According to PBEsol ΔSCF on r²SCAN geometries, a Hf atom (bonded to 6 O at 2.01 to 2.20 Å and 1 H at 2.30 Å; bonded to the added H; 3.0 Å into the orthorhombic Hf0.5Zr0.5O2 from the electrode's outer plane that the polarization points away from) at interstitial H (0.9 Å outside the electrode's outer plane that the polarization points away from) in a stack of W(001)/o-Hf0.5Zr0.5O2/W(001) capacitor with an excess of 6.0 O/nm² (remark: atoms' shifts narrowly missed their lab check; one small model of the interface; the stack has a lower, rebuilt form; the oxide's binding energies are probably too high) has a Hf 4f BE shift vs. HfF4(g) (solid from E_F, gas from E_vac) of -8.57 eV.